YZrTaO6 (yttrium zirconium tantalum oxide) [P42nm] (at the lattice parameters of ScZrTaO6) was studied in ωB97X, where its calculated smallest direct gap equals 10.67 eV. Within N12, GeHg2P4Sn [I-4] is found to have a lowest optical phonon at the zone centre (negative if imaginary) of 41.94 cm⁻¹.